DFT results

[GGA-PBE] K8ZnHgP2As2 (Pm): mean electron mass = 0.27 electron masses
[DFT-LDA] CdZnCl2Br2 (Cm), two-dimensional crystal, 1-layer: mean electron mass = 0.36 electron masses
[r2SCAN meta-GGA] Na3Ba3BiP2 (P-6): mean electron mass = 0.27 electron masses
[GGA-PBEsol] LaYNb2O8 (P2): mean electron mass = 1.76 electron masses
[PBE+D3(BJ)] BiSbSeTe2 (R3m), two-dimensional crystal, layer count 2: mean electron mass = 0.08 electron masses
[GGA-PBEsol] K4BrCl3 (Im-3m): mean electron mass = 0.37 electron masses
[WC] ZnSe: mean electron mass = 0.09 electron masses [lab value: electron mass = 0.16 m_e (cubic)]
[GGA-PBEsol] NaLi2N3O6 (Imm2): mean electron mass = 3.79 electron masses
[GGA-PBE] Ga7As2P2Sb3 (P1) (remark: doubtful: the gap is so narrow that the bands may be inverted): mean electron mass = 0.02 electron masses
[r2SCAN meta-GGA] Al4Ta3NbO16 (Immm): mean electron mass = 0.96 electron masses
[GGA-PBE] Mg4SnSi3N8 (P3m1): mean electron mass = 0.24 electron masses
[revPBE] Ba2SnPbHf4O12 (Pmm2): mean electron mass = 1.02 electron masses
[DFT-LDA] YCoO3 (R-3c) (remark: doubtful: the gap is so narrow that the bands may be inverted): mean electron mass = 4.85 electron masses
[GGA-PBE] YAl3PN3 (Cm): mean electron mass = 0.34 electron masses
[DFT-LDA] Al2Ga2P3As (Amm2) (remark: doubtful): mean electron mass = 0.26 electron masses
[GGA-PBEsol] Al3AsP2O12 (C2): mean electron mass = 0.81 electron masses
[r²SCAN+D4] InS (C2/m), two-dimensional crystal, 1-layer: mean electron mass = 0.38 electron masses
[DFT-LDA] SnZnSe2 (R3m) (remark: doubtful: the gap is so narrow that the bands may be inverted): mean electron mass = 0.31 electron masses
[DFT-LDA] BiSeI (Pnma): mean electron mass = 0.23 electron masses
[PBE+D3(BJ)] monoclinic GaTe (C2/m), sheet, 2 layers: mean electron mass = 0.25 electron masses
[r²SCAN+rVV10] Sb2SSeTe (R3m): mean electron mass = 0.13 electron masses
[r2SCAN meta-GGA] Ca4F6BrCl (Pm): mean electron mass = 0.62 electron masses
[GGA-PBEsol] Zn2Sc3GaO8 (R-3m): mean electron mass = 0.31 electron masses
[GGA-PBEsol] MgZnCd4O6 (Cm) (remark: doubtful: the gap is so narrow that the bands may be inverted): mean electron mass = 0.08 electron masses